First-principles data

## ZnMoO$_{4}$ (zinc molybdenum oxide) [P2/c, no. 13]
PBEsol results
lowest q = 0 optical phonon frequency ν$_{opt}$ (minus sign if imaginary): 91.53 1/cm

## Cs$_{2}$SeBr$_{6}$ [Fm$\bar{3}$m, no. 225]
PBEsol results
remark: without LO-TO splitting
highest phonon wavenumber at q = 0 (without LO–TO splitting): 219 1/cm

## Ba$_{3}$As$_{3}$P$_{3}$N$_{8}$O$_{6}$ [P1, no. 1]
r2SCAN results
frequency of the highest optical mode at Γ in the computed cell: 1171 1/cm
energy of mixing ΔE$_{mix}$ (reference states: Ba$_{3}$P$_{6}$N$_{8}$O$_{6}$ and Ba$_{3}$As$_{6}$N$_{8}$O$_{6}$, both in space group P$\bar{3}$): 0.067 meV per atom

## LaCuZnGe2 [I-4m2]
SCAN+rVV10 results
electronic DOS in a window of about ±0.2 eV centered on the Fermi energy: 0.405 states/eV per atom